First-principles data

ordered CdSe0.25Te0.75 (P-4m2, no. 115) | Stillinger-Weber (force field) | bulk modulus 45 GPa
V (Im-3m) | MS2 | bulk modulus 195 GPa [experiment: bulk modulus 162 GPa]
Ge3C (P63mc, no. 186) | GFN1-xTB (tight binding) | bulk modulus 95 GPa
BaSeTe (Cc) | MACE-MPA-0 (machine-learned potential) | bulk modulus 27 GPa